Calculated properties

ωB97M-V/SMD//B3LYP-D4 gives the second transition state in the aqueous cleavage of the Sc-O bond of Sc(OH)2(H2O)-OSi(OH)3 (a cluster model of Sc silicate) by HCl (3 further explicit waters, etchant at 1 mol/L, its parts already together, a path on which the metal first binds the new group; at this point: 2 H transfers) a Sc-O Wiberg bond order (bond to the leaving group) of 0.30, an intrinsic atomic orbital charge on the central Sc of 1.28 e and an intrinsic atomic orbital charge on the leaving O of -0.90 e.